Calculated properties

a freestanding (101)-oriented Hf0.5Zr0.5O2 thin film 8 cation layers thick, cut from the ferroelectric orthorhombic Pca2_1 phase (polar axis: c, ordering: alternate Hf/Zr planes, positive face: F⁻ added, negative face: O → F, count on each face: 1 per 37 Å² cell) was studied in r2SCAN+rVV10 (remark: not checked against measurements; the bare film is only metastable), where its reaction energy per pair of surface charges added to the bare film, consuming HF and releasing H2O (negative = favorable) equals -4.286 eV and its change in ionization potential relative to the bare film (from the bulk VBM, averaged over both surfaces) equals 0.62 eV.
Within LDA on r2SCAN+rVV10 geometries, a vacuum-separated ZrO2 (112) slab containing 8 cation planes and constructed from the tetragonal structure (space group P42/nmc) (each surface loses 1 O per 37 Å² cell and gains 2 F per O lost, hkl referred to a 3.6 × 3.6 × 5.2 Å cell) (remark: not checked against measurements; the bare film is only metastable; it may have no barrier to the lower form; only metastable) is found to have a surface reaction energy for HF on the bare film, per O swapped for 2 F with H2O eliminated (negative if downhill) of -3.120 eV.
a freestanding (010)-oriented HfO2 thin film 6 cation layers thick, cut from the ferroelectric orthorhombic Pca2_1 phase (P ∥ c, 1 × (O → 2 F) per face, 26 Å² cell) was studied in HSE06 on r2SCAN+rVV10 geometries (remark: not checked against measurements; the bare film is only metastable), where its surface reaction energy for HF on the bare film, per O swapped for 2 F with H2O eliminated (negative if downhill) equals -2.513 eV and its change in ionization potential relative to the bare film (from the bulk VBM, averaged over both surfaces) equals 1.33 eV.